DFT results

compound & case & method & remark & result \\
\hline
Si dangling bond (backed by three Si) with added NH2 near the interface of nitrided SiO2 on Si(001) & 1.4 angstroms inside the silicon from interface 1 & r2SCAN meta-GGA & one site in one model; the site was built around H, so may be tight; a lower structure may be missing; its depth differs with its charge; not checked against measurements & energy released on binding a free NH$_{2}$ radical (positive if bound), charge 0 throughout 3.73 eV; binding energy (positive if bound) relative to a free NH$_{2}$ radical, Fermi level at the VBM of Si 3.73 eV; energy to remove the bound NH$_{2}$ as a free radical, with E$_{F}$ at mid-gap of Si 3.73 eV; passivation energy relative to a free NH$_{2}$ radical (positive for binding), E$_{F}$ at the conduction-band edge of Si 3.54 eV \\
Ge dangling bond backed by Ge_2O, with added NH$_{2}$, in the interface region of Al$_{2}$O$_{3}$ on a Ge(001) substrate & 0.8 Å into the germanium from its upper (001) interface with Al$_{2}$O$_{3}$ (interface 1) & HISS & one site in one model; the site was built around H, so may be tight; a lower structure may be missing; the passivant also bonds to other atoms; not checked against measurements & energy released on binding a free NH$_{2}$ radical (positive if bound), charge 0 throughout 3.61 eV; binding energy (positive if bound) relative to a free NH$_{2}$ radical, Fermi level at the VBM of Ge 3.61 eV; energy to remove the bound NH$_{2}$ as a free radical, with E$_{F}$ at mid-gap of Ge 3.45 eV; passivation energy relative to a free NH$_{2}$ radical (positive for binding), E$_{F}$ at the conduction-band edge of Ge 2.98 eV \\